compound; symmetry; case; theory; remark; result
InGaAsSb; P3m1; Si substituting for As, 1 in 9; LDA; -; electronic DOS in a window of about ±0.4 eV centered on the Fermi energy 0.129 states/eV per atom
hexagonal Au2CuSn3; #193; Cu-site Ag, with 16.7% silver; PBE+D3(BJ); -; electronic DOS in a window of about ±0.4 eV centered on the Fermi energy 0.369 states/eV per atom
rhombohedral YFe3; #166; Fe-site Co (site 1 of 3), with 11.1% cobalt; rSCAN; -; "electronic DOS in a window of about ±0.4 eV centered on the Fermi energy 0.678 states/eV per atom; spin polarization P close to the Fermi level -48.99 %; total spin moment ms of the cell 18 μB; largest atomic spin magnetic moment 2.548 μB"
BaCu; P63/mmc; Pd substituting for Cu (site 2 of 2), 6.25% Pd; GGA-PBE; doubtful: the average over energy may be far from the value at the Fermi level itself, and can even change the other way; electronic DOS in a window of about ±0.4 eV centered on the Fermi energy 0.782 states/eV per atom
cubic InRu; #221; In-site Hf, 1 out of 16; rev-vdW-DF2; doubtful; electronic DOS in a window of about ±0.4 eV centered on the Fermi energy 0.857 states/eV per atom
TaNbN2; P-6m2; -; GGA-PBEsol; -; electronic DOS in a window of about ±0.4 eV centered on the Fermi energy 0.190 states/eV per atom
trigonal PtSTe; #164; Te-site Cl, 1 out of 8; r2SCAN+D3(BJ); -; electronic DOS in a window of about ±0.4 eV centered on the Fermi energy 0.307 states/eV per atom
Hf3Ge2; P4/mbm; Zr substituting for Hf (4-fold site), 1 in 18; GGA-PBE; -; electronic DOS in a window of about ±0.4 eV centered on the Fermi energy 0.640 states/eV per atom
rhombohedral HfZrCN; #160; neutral Hf-site vacancy, 28 atoms per supercell; r²SCAN; -; electronic DOS in a window of about ±0.4 eV centered on the Fermi energy 0.164 states/eV per atom
hexagonal BaPtSb; #187; -; GGA-PBE; doubtful; electronic DOS in a window of about ±0.4 eV centered on the Fermi energy 0.561 states/eV per atom
hexagonal close-packed platinum; -; -; LDA; doubtful; electronic DOS in a window of about ±0.4 eV centered on the Fermi energy 1.616 states/eV per atom
orthorhombic ordered TiW0.5Mo0.5Si2; #25; neutral W-on-Ti antisite defect (next to 4 Mo, 6 Si and 2 Ti), 32 atoms per supercell; GGA-PBEsol; -; electronic DOS in a window of about ±0.4 eV centered on the Fermi energy 0.451 states/eV per atom